Computed values

pristine Ru(0001) compared to a-TiO2 with a surface OH density of 4.1 per nm², initial uptake of bis(cyclopentadienyl)ruthenium with no inhibitor, precursor gas at 10 Pa by transition-state theory on rev-vdW-DF2//r²SCAN+rVV10 (no better than guessing on published processes) (remark: this method missed its lab check on sticking probabilities; first steps on ideal surfaces, not a film's selectivity; one patch of a glass that a learned potential made; this approach missed its lab check on selectivity; uptake on Ru(0001) may be too high) → log10 of the relative uptake rate on Ru(0001) versus TiO2 at 150 °C 13.2, log10 of the relative uptake rate on Ru(0001) versus TiO2 at 250 °C 11.6, log10 of the relative uptake rate on Ru(0001) versus TiO2 at 350 °C 10.5